First-principles data

Ni2Pt3 (space group P-1, #2) was studied in r²SCAN, where its V/N equals 13.7 Å3/atom.
Within r²SCAN, ScSbSe (space group P4/nmm, #129) is found to have a V/N of 24.4 Å3/atom.